First-principles data

LiBa₄B₃N₆ (R3m)
functional: r2SCAN
density: 4.54 g/cm³
cohesive energy: 5.27 eV/atom
experiment: LiBa4B3N6 (cubic, Im-3m): density 4.564 g/cm³ (X-ray density)

Li₂C₃O₆(OH)₂ (C2/m)
functional: r²SCAN+D4
density: 1.69 g/cm³

VH2 (I4/mmm)
functional: r2SCAN
density: 4.44 g/cm³
energy above competing phases: -121 meV/atom
cohesive energy: 3.40 eV/atom
states at Fermi level: 0.41 per eV per atom
experiment: VH2 (Fm-3m): density 4.51 g/cm³, cohesive energy 3.42 eV per atom

KCu₂S₂ (I4/mmm)
functional: r²SCAN+rVV10
formation energy: -0.70 eV/atom

TlBiS₂ (R3m)
functional: optB86b-vdW
calculated band gap: 0.57 eV
experiment: TlBiS2 (R-3m): band gap 0.4 eV

Li₉Hg (R3̄m)
functional: r²SCAN, from the optical spectrum
plasma energy of the free electrons: 5.20 eV

Th2CP (R-3m)
functional: r2SCAN
formation energy: -1.08 eV/atom

Mg2In (I4/mmm)
functional: PBEsol
volume: 22.6 Å³/atom